an extra O atom in amorphous W36Si14N50, mean over cells; r2SCAN on a learned potential's geometries (remark: a learned potential made the glass; too high, as those sites weren't relaxed in DFT); median energy of its other sites above the most stable 3.92 eV
gaseous PCl2(NHtBu), name: (tert-butylamino)dichlorophosphine; ωB97M-V without VV10//ωB97X-D3(BJ) (remark: not checked against measurements); mean static electronic polarizability volume α′ 16.9 Å^3
gas-phase dissociative ionization e⁻ + MoCl4(NCMe) → MoCl3(NCMe)⁺ + Cl + 2 e⁻, NCMe: acetonitrile; B2GP-PLYP-D3(BJ)//ωB97X-D3(BJ) (remark: not checked against measurements); thermodynamic threshold (T = 0 K) 10.38 eV
Ca/Si co-substituted wurtzite Al0.67Sc0.33N with cation-site fractions of 8.33% Ca and 8.33% Si, σ = 0, single SQS configuration, Al24Sc16Si4Ca4N48; PBEsol (remark: not checked against measurements); a lattice parameter 3.310 angstrom; unit-cell parameter c 5.016 angstrom